DFT results

CaBi4Si3O13 [P63], (10-10) surface
functional: DFT-r2SCAN
remark: perhaps lowered by a distortion
E_surf: 1.05 J/m²

Li4Ag11Al [I4/mmm], (111) surface
functional: DFT-r2SCAN
E_surf: 0.84 J/m²